Formula & System & Method & Mo–O bond length [Å] & Mo-Mo bond length (min) [Å] & Maximum bond distance r$_{max}$(Mo–Mo) [Å] & Interatomic distance of the Mo-N bond (substrate to adsorbate) [Å] \\
\hline
Mo(110), with half a layer of O in threefold hollows (2×1) & surface Mo atom (bonded to O and 9 Mo, and to N of the adsorbate; 1.1 Å below the adsorbate-free surface's top heavy atom) beside adsorbed atomic N, coverage 0.89 per nm² & r2SCAN+rVV10 & 1.98 & 2.54 & 3.22 & 1.95 \\